Calculated properties

A (001) slab of SrPtGe [#198] (9.9 Å thick film) was studied in HISS, where its density of states within about 0.2 eV of the Fermi level equals 0.313 states/eV per atom. an ErH3O3(0001) slab [P6_3/m] (film thickness 3.5 Å) was studied in PBEsol (remark: not the ground state; doubtful: the run may have ended in a false, metastable or unconverged electronic or spin state), where its work function equals 3.7 eV. A (100) slab of Ag$_2$GaBS$_4$ [#82] (11.0 Å thick film) was studied in r2SCAN, where its ionization energy equals 5.9 eV. Within PET-MAD-S 1.6 (machine-learned potential), Ta$_2$NbSiC$_4$ [#156] is found to have an energy of formation of -0.1 eV/atom.